Calculated properties

According to DFT (r2SCAN), a neutral vacancy on the Nb sublattice (site 2 of 5) in Mo1 N8 Nb7 (Pmm2) (supercell size: 32 atoms) has a density of states N(E) averaged over approximately E$_F$ ± 0.4 eV of 0.277 states/eV per atom. At the DFT (PBEsol) level, a Pt-on-Ni substitution in Co1 Ni1 Si4 (R-3m) (substitution level 1/4) shows a density of states N(E) averaged over approximately E$_F$ ± 0.4 eV of 0.204 states/eV per atom. According to DFT (r2SCAN), a neutral vacancy on the Te sublattice (next to 2 Mo and 1 Re) in Mo1 Re1 S2 Te2 (Imm2) (supercell size: 24 atoms) has a density of states N(E) averaged over approximately E$_F$ ± 0.4 eV of 0.328 states/eV per atom. At the DFT (PBEsol) level, As1 Pd2 (P31m) shows a density of states N(E) averaged over approximately E$_F$ ± 0.4 eV of 0.511 states/eV per atom. At the MS2 level, Al2 C4 Ta3 Ti3 (P3m1) shows a density of states N(E) averaged over approximately E$_F$ ± 0.4 eV of 0.305 states/eV per atom. At the DFT (r2SCAN) level, B4 Sc1 Ta1 (Pmmm) shows a density of states N(E) averaged over approximately E$_F$ ± 0.4 eV of 0.106 states/eV per atom. At the DFT-LDA level, Cr3Si-type triniobium aluminide shows a density of states N(E) averaged over approximately E$_F$ ± 0.4 eV of 1.277 states/eV per atom. At the DFT (PBE) level, a B-on-C substitution (next to 6 Ta) in C4 Hf1 Ta3 (Pm-3m) (substitution level 1/16) (remark: doubtful) shows a density of states N(E) averaged over approximately E$_F$ ± 0.4 eV of 0.296 states/eV per atom. At the DFT (PBEsol) level, TiNbCN (R3m) shows a density of states N(E) averaged over approximately E$_F$ ± 0.4 eV of 0.348 states/eV per atom. At the DFT (r2SCAN) level, Al2 Co1 Rh1 (P4/mmm) shows a density of states N(E) averaged over approximately E$_F$ ± 0.4 eV of 0.259 states/eV per atom, a spin polarisation near the Fermi level of 40.44 % and a highest spin moment of any atom of 0.588 μB. At the DFT (PBE) level, a Fe-on-Co substitution in Heusler MnCo$_2$Si (Fm-3m) (25% Fe-doped) shows a density of states N(E) averaged over approximately E$_F$ ± 0.4 eV of 0.469 states/eV per atom, a spin polarisation near the Fermi level of 80.24 %, a total spin moment m$_s$ of the cell of 9 μB and a highest spin moment of any atom of 2.637 μB. According to DFT (r2SCAN), a N-on-C substitution (site 1 of 8) in C8 Mo1 Si7 (R3m) (12.5% N-doped) has a density of states N(E) averaged over approximately E$_F$ ± 0.4 eV of 0.179 states/eV per atom. According to DFT (PBEsol), a vanadium-on-Zr substitution in O1 Zr3 (P6$_3$22) (substitution level 1/18) has a density of states N(E) averaged over approximately E$_F$ ± 0.4 eV of 0.716 states/eV per atom. According to DFT (PBE), a Sb-on-Sn substitution (site 1 of 2) in Au1 Sn2 (Pbca) (substitution level 1/16) has a density of states N(E) averaged over approximately E$_F$ ± 0.4 eV of 0.387 states/eV per atom. At the DFT-LDA level, Au1 In2 (P4/nmm) (remark: doubtful) shows a density of states N(E) averaged over approximately E$_F$ ± 0.4 eV of 0.370 states/eV per atom. At the DFT (PBEsol) level, O4 Ti1 W1 (Imm2) shows a density of states N(E) averaged over approximately E$_F$ ± 0.4 eV of 0.289 states/eV per atom. According to GFN1-xTB (tight binding), In substituting for Mo (site 1 of 3) in NbMo3S8 (Pmm2) (1 in 6) (remark: doubtful: it relaxed to a cell whose proportions differ from the given one's by over 8%) has a density of states N(E) averaged over approximately E$_F$ ± 0.4 eV of 0.581 states/eV per atom. According to DFT (PBEsol), an Au-on-Pd substitution (next to 2 In, 3 Mn, 1 Pd and 6 Rh) in In1 Mn1 Pd2 Rh2 (Pm) (12.5% Au-doped) has a density of states N(E) averaged over approximately E$_F$ ± 0.4 eV of 0.874 states/eV per atom, a spin polarisation near the Fermi level of 23.72 %, a total spin moment m$_s$ of the cell of 14.81 μB and a highest spin moment of any atom of 3.544 μB. At the DFT (PBEsol) level, an Al-on-Ni substitution in As2 Ni4 Zr1 (P4$_2$/mnm) (6.25% Al-doped) shows a density of states N(E) averaged over approximately E$_F$ ± 0.4 eV of 0.654 states/eV per atom. At the r2SCAN+rVV10 level, Sc3 Th1 (Pm-3m) (remark: doubtful) shows a density of states N(E) averaged over approximately E$_F$ ± 0.4 eV of 1.375 states/eV per atom and a ΔH$_{mix}$ from the Fm-3m end members Th and Sc of -20.74 meV atom⁻¹. According to DFT (PBE), a Co-on-Ni substitution in Fe2 Ni1 Pt1 (P4/mmm) (25% Co-doped) has a density of states N(E) averaged over approximately E$_F$ ± 0.4 eV of 0.845 states/eV per atom, a spin polarisation near the Fermi level of -30.07 %, a total spin moment m$_s$ of the cell of 26.14 μB and a highest spin moment of any atom of 2.691 μB. At the GFN1-xTB (tight binding) level, Ge7C (P-43m) shows a density of states N(E) averaged over approximately E$_F$ ± 0.4 eV of 0.134 states/eV per atom, a Voigt–Reuss–Hill shear modulus of 36.22 GPa, an E$_{VRH}$ of 94.97 GPa, a highest phonon frequency at q = 0 for the cell used in the calculation of 310.7 cm-1, a ΔH$_{mix}$ from the Fd-3m end members C and Ge of 428.7 meV atom⁻¹ and a ν$_H$ of 0.311. At the DFT (r2SCAN) level, Al4 Cu15 (P4/mmm) shows a density of states N(E) averaged over approximately E$_F$ ± 0.4 eV of 0.288 states/eV per atom. At the r2SCAN+D3(BJ) level, Al1 In5 N2 Sb4 (Pm) shows a density of states N(E) averaged over approximately E$_F$ ± 0.4 eV of 0.148 states/eV per atom.